trigonal MgZnMo₂N₄ (space group P3̄m1), V_N[0] defect (next to 3 Mg and 3 Mo), supercell size: 32 atoms, reference: pure elements
functional: DFT (PBEsol)
formation energy E_f: 3.61 eV

Hg2ZnSTe2 (space group Cm), neutral S vacancy (next to 1 Hg and 3 Zn), 36-atom cell, from the pure elements
functional: hybrid DFT (HSE06)
remark: doubtful: it includes the strain energy of another functional's geometry
formation energy E_f: 1.61 eV

Sc5RuNi2 (space group I4/mcm), neutral B interstitial, 32-atom cell, from the pure elements
functional: DFT (PBEsol)
formation energy E_f: 0.05 eV

Mg2ScTi3S8 (space group R-3m), neutral Ti vacancy, 28-atom cell, from the pure elements
functional: PET-OMat-S (machine-learned potential)
formation energy E_f: 3.45 eV

tetragonal CoNiCu₃Al₅ (space group P4mm), V_Cu[0] defect (site 1 of 3), supercell size: 40 atoms, reference: pure elements
functional: DFT (r2SCAN)
formation energy E_f: 0.41 eV

monoclinic LiRuO₃ (space group C2/m), V_O[0] defect (site 1 of 2), supercell size: 30 atoms, reference: pure elements
functional: hybrid DFT (HSE06)
remark: doubtful: it includes the strain energy of another functional's geometry
formation energy E_f: 1.97 eV

monoclinic Cd₂HgSe₃ (space group P2₁), Cd_Hg[0] defect, supercell size: 24 atoms, reference: pure elements
functional: hybrid DFT (HSE06)
remark: doubtful: it includes the strain energy of another functional's geometry
formation energy E_f: -0.91 eV

monoclinic GeSi₇C₇Sn (space group Cm), V_C[0] defect (site 5 of 7), supercell size: 48 atoms, reference: pure elements
functional: DFT (PBEsol)
formation energy E_f: 1.38 eV

hexagonal Zr₃SnTe₈ (space group P6₃mc), Arᵢ[0] defect, supercell size: 24 atoms, reference: pure elements
functional: DFT (PBEsol)
formation energy E_f: 1.95 eV

rhombohedral VTa₃NbC₅ (space group R3m), neutral vanadium antisite on the Nb site, supercell size: 40 atoms, reference: pure elements
functional: hybrid DFT (HSE06)
remark: doubtful: it includes the strain energy of another functional's geometry
formation energy E_f: 0.59 eV

tetragonal MgNbPd₆ (space group P4/mmm), V_Pd[0] defect (next to 4 Mg and 8 Pd), supercell size: 32 atoms, reference: pure elements
functional: DFT (r2SCAN)
formation energy E_f: 1.71 eV

cubic TiRhCu₄ (space group F4̄3m), V_Ti[0] defect, supercell size: 24 atoms, reference: pure elements
functional: DFT (LDA)
remark: doubtful: it includes the strain energy of another functional's geometry
formation energy E_f: 3.85 eV

trigonal Mg₃Y₃PdCuGa (space group P3), Yᵢ[0] defect, supercell size: 27 atoms, reference: pure elements
functional: hybrid DFT (HSE06)
remark: doubtful: it includes the strain energy of another functional's geometry
formation energy E_f: 3.51 eV

ScNi4Au (space group F-43m), neutral Ni-on-Au antisite, 24-atom cell, from the pure elements
functional: r2SCAN+rVV10
formation energy E_f: 0.88 eV

monoclinic BaAg₂SiSe₂Te₂ (space group C2), Si_Te[0] defect, supercell size: 32 atoms, reference: pure elements
functional: r2SCAN+SOC
remark: doubtful: it includes the strain energy of another functional's geometry
formation energy E_f: 2.39 eV

tetragonal Sr₂MgPd₄Sb₃ (space group P4̄m2), V_Sb[0] defect (4-fold site), supercell size: 30 atoms, reference: pure elements
functional: DFT (PBEsol)
formation energy E_f: 3.39 eV

tetragonal Li₂BaSiTe₄ (space group I4̄2m), Li_Si[0] defect, supercell size: 32 atoms, reference: pure elements
functional: SevenNet-l3i5+D3(BJ) (machine-learned potential)
formation energy E_f: 0.32 eV

orthorhombic Zr₃Pd₄P₄ (space group Immm), Pd_Zr[0] defect (14-fold site), supercell size: 33 atoms, reference: pure elements
functional: hybrid DFT (HSE06)
remark: doubtful: it includes the strain energy of another functional's geometry
formation energy E_f: 2.94 eV

hexagonal Sc₂ZrS₃ (space group P6₃/mmc), V_S[0] defect (next to 3 Sc and 3 Zr), supercell size: 36 atoms, reference: pure elements
functional: DFT (r2SCAN)
formation energy E_f: 3.88 eV

tetragonal MgYPd₅P₂ (space group P4/mmm), V_Pd[0] defect (14-fold site), supercell size: 36 atoms, reference: pure elements
functional: SevenNet-0 (machine-learned potential)
formation energy E_f: 1.10 eV

monoclinic Rh₈Pt₃ (space group C2/m), V_Rh[0] defect (site 2 of 4), 33-site supercell, μ_Rh at the Rh-rich limit
functional: DFT (PBEsol)
formation energy E_f: 1.51 eV

ZnSn4 (space group C2/c), neutral Ar interstitial, 30-atom cell, Sn-rich
functional: DFT (r2SCAN)
remark: doubtful: it includes the strain energy of another functional's geometry
formation energy E_f: 2.30 eV

Ca2GeS4 (space group P21), neutral Ca vacancy (site 1 of 2), 28-atom cell, from the pure elements
functional: rMS-RPBEl
remark: doubtful: it includes the strain energy of another functional's geometry
formation energy E_f: 5.51 eV

monoclinic Zr₂TiGeO₈ (space group C2/m), V_O[0] defect (next to 1 Ge and 2 Zr), supercell size: 36 atoms, reference: pure elements
functional: DFT (r2SCAN)
formation energy E_f: 4.49 eV

rhombohedral HgZn₃S₃Te (space group R3m), V_Zn[0] defect (site 2 of 3), supercell size: 32 atoms, reference: pure elements
functional: DFT (LDA)
remark: doubtful: it includes the strain energy of another functional's geometry
formation energy E_f: 1.83 eV

tetragonal Rh₃Pt (space group I4/mmm), Oᵢ[0] defect, 32-site supercell, μ_Pt at the Pt-rich limit
functional: MACE-MPA-0 (machine-learned potential)
formation energy E_f: 1.74 eV

monoclinic Na₂Al₂SSe₃ (space group C2), V_Se[0] defect (site 2 of 2), supercell size: 48 atoms, reference: pure elements
functional: MACE-MPA-0 (machine-learned potential)
formation energy E_f: 2.90 eV

Ba2Au3Si (space group Pmm2), neutral Au vacancy (next to 2 Si), 24-atom cell, from the pure elements
functional: r2SCAN+rVV10
formation energy E_f: 1.65 eV

TaNi (space group P4/mmm), neutral Ta vacancy, 32-atom cell, Ni-rich
functional: DFT (PBEsol)
formation energy E_f: 1.79 eV

SiGe (space group R3), neutral H interstitial, 48-atom cell, Si-rich
functional: DFT (r2SCAN)
remark: doubtful
formation energy E_f: 1.39 eV

tetragonal Co₈NiB₂Si₄ (space group I4̄2m), Co_B[0] defect, supercell size: 30 atoms, reference: pure elements
functional: MACE-MPA-0 (machine-learned potential)
formation energy E_f: 2.43 eV

triclinic Y₅SiSe₅ (space group P1̄), V_Y[0] defect (site 3 of 3), supercell size: 33 atoms, reference: pure elements
functional: MACE-MPA-0 (machine-learned potential)
formation energy E_f: 3.76 eV